Computed values

Crystal, Space group, Case, Theory, Remark, Result
tetragonal Cd3BeTe4(110) surface, I-42m, "CdBeTe2 termination above Te, from the bulk band edges", r²SCAN+rVV10, -, electron affinity 3.87 eV
Al2SbAs, I-42d, self-trapped hole, r²SCAN+rVV10, no self-trapped carrier was found, polaron binding energy 0.00 eV
trigonal MgBr2(0001) surface, P-3m1, "Br termination above Mg, from the bulk band edges", HSE06 hybrid DFT, -, ionization potential (IP) 7.97 eV
2H-AlN, -, defect pair of germanium on the aluminum site and carbon on the nitrogen site, HSE06 hybrid DFT, shallow levels aren't counted, highest stable charge state 1 e; q_min (most negative stable charge) -2 e